Computed values

Formula, Symmetry, Functional, Remark, Formation enthalpy [eV/atom]
orthorhombic SnAlLaCa, Amm2, AM05, doubtful: it includes the strain energy of another functional's geometry, -0.52
monoclinic MnLuLi2Se4, P2/m, DFT-PBEsol, -, -1.15